[LDA] ZrCuGaGe [P4/nmm], neutral H interstitial, 32-atom cell, from the pure elements (remark: doubtful: it includes the strain energy of another functional's geometry): E_form = -0.20 eV